Compound & Space group & System & Theory & Remark & Result \\
\hline
HfZrC$_{2}$ & R$\bar{3}$m, no. 166 & molybdenum atom occupying a zirconium lattice site ($\mathrm{Mo_{Zr}}$), +1% equibiaxial strain in (0001) ∥ cubic {111}, replacing 1 in every 8 & r²SCAN & - & average DOS within approximately ±0.4 eV of the Fermi level 0.189 states/eV per atom \\
NbW$_{2}$SiGe$_{5}$ & Cm, no. 8 & - & r²SCAN & doubtful: it includes the strain energy of another functional's geometry & enthalpy of formation -0.05 eV per atom \\